Simulation summary

Sc5GeS5 (C2/m) by r2SCAN+D3(BJ)-ATM => formation energy -2.07 eV/atom